{"compound": "Sc4InC2S", "space_group": "P-6m2, No. 187", "method": "LAK", "density of electronic states g(E) within roughly 0.2 eV on either side of the Fermi level [states/eV per atom]": 0.172}
{"compound": "LuNi4In", "space_group": "F-43m", "method": "TASK", "density of electronic states g(E) within roughly 0.2 eV on either side of the Fermi level [states/eV per atom]": 0.672}
{"compound": "MnFe2Sn", "space_group": "Fm-3m, No. 225", "method": "r2SCAN", "remark": "not the ground state", "density of electronic states g(E) within roughly 0.2 eV on either side of the Fermi level [states/eV per atom]": 1.159, "average electron speed at the Fermi level [10⁵ m/s]": 2.418, "spin polarisation in the vicinity of the Fermi level [%]": -64.29, "maximum site-projected spin moment [Bohr magnetons]": 3.153}
{"compound": "Al5N2As3", "space_group": "R3m", "method": "r2SCAN", "density of electronic states g(E) within roughly 0.2 eV on either side of the Fermi level [states/eV per atom]": 0.056}
{"compound": "Rh2PtIn", "space_group": "I4/mmm", "method": "LDA", "density of electronic states g(E) within roughly 0.2 eV on either side of the Fermi level [states/eV per atom]": 1.272, "average electron speed at the Fermi level [10⁵ m/s]": 2.215}
{"compound": "TiV", "space_group": "P21/m", "method": "PBEsol", "density of electronic states g(E) within roughly 0.2 eV on either side of the Fermi level [states/eV per atom]": 1.641, "average electron speed at the Fermi level [10⁵ m/s]": 2.205, "intraband plasma frequency ωp (isotropic average) [eV]": 4.629, "product of resistivity and electron mean free path, averaged over directions [10⁻¹⁶ Ω m²]": 6.680}
{"compound": "MgMnCo2", "space_group": "P4/mmm, No. 123", "method": "r2SCAN", "density of electronic states g(E) within roughly 0.2 eV on either side of the Fermi level [states/eV per atom]": 0.835, "average electron speed at the Fermi level [10⁵ m/s]": 2.412, "spin polarisation in the vicinity of the Fermi level [%]": -12.62, "maximum site-projected spin moment [Bohr magnetons]": 2.591}
{"compound": "TiSnTaSe6", "space_group": "P3m1, No. 156", "system": "+2% (10-10) biaxial strain, out-of-plane dimension fixed", "method": "HSE06+D3(BJ)", "density of electronic states g(E) within roughly 0.2 eV on either side of the Fermi level [states/eV per atom]": 0.253, "E_strain [meV/atom]": 5.880, "⟨σ∥⟩ (tension positive) [GPa]": 2.045}
{"compound": "CoPtGeSi", "space_group": "Pmc21, No. 26", "method": "rMS-RPBEl", "density of electronic states g(E) within roughly 0.2 eV on either side of the Fermi level [states/eV per atom]": 0.194}
{"compound": "InGa2", "space_group": "R-3m, No. 166", "method": "HSE06", "density of electronic states g(E) within roughly 0.2 eV on either side of the Fermi level [states/eV per atom]": 0.305, "average electron speed at the Fermi level [10⁵ m/s]": 12.85}
{"compound": "ScCu2Zn", "space_group": "Fm-3m, No. 225", "system": "in the ScAu2Zn lattice", "method": "r2SCAN", "density of electronic states g(E) within roughly 0.2 eV on either side of the Fermi level [states/eV per atom]": 0.649, "average electron speed at the Fermi level [10⁵ m/s]": 5.091, "intraband plasma frequency ωp (isotropic average) [eV]": 5.427, "product of resistivity and electron mean free path, averaged over directions [10⁻¹⁶ Ω m²]": 9.766}
{"compound": "MgIr3", "space_group": "Imm2, No. 44", "system": "at 12 GPa", "method": "LDA", "density of electronic states g(E) within roughly 0.2 eV on either side of the Fermi level [states/eV per atom]": 0.442, "average electron speed at the Fermi level [10⁵ m/s]": 5.808}
{"compound": "HfTiGe4", "space_group": "Amm2, No. 38", "system": "-2.4% (001) biaxial strain", "method": "r2SCAN", "density of electronic states g(E) within roughly 0.2 eV on either side of the Fermi level [states/eV per atom]": 0.307, "E_strain [meV/atom]": 16.94, "⟨σ∥⟩ (tension positive) [GPa]": -6.972}
{"compound": "Mg3Ca", "space_group": "Fm-3m, No. 225", "method": "PBEsol", "density of electronic states g(E) within roughly 0.2 eV on either side of the Fermi level [states/eV per atom]": 0.595, "average electron speed at the Fermi level [10⁵ m/s]": 6.292, "intraband plasma frequency ωp (isotropic average) [eV]": 5.014, "product of resistivity and electron mean free path, averaged over directions [10⁻¹⁶ Ω m²]": 14.15}
{"compound": "La2InGa", "space_group": "Fm-3m, No. 225", "method": "HSE06", "density of electronic states g(E) within roughly 0.2 eV on either side of the Fermi level [states/eV per atom]": 0.338, "average electron speed at the Fermi level [10⁵ m/s]": 5.792}
{"compound": "RuPdSi", "space_group": "F-43m", "method": "LDA", "density of electronic states g(E) within roughly 0.2 eV on either side of the Fermi level [states/eV per atom]": 0.670, "average electron speed at the Fermi level [10⁵ m/s]": 5.286, "G_Hill [GPa]": 70.56, "Young's modulus (Voigt–Reuss–Hill average) [GPa]": 191.7, "C11 [GPa]": 403.2, "C12 [GPa]": 137.1}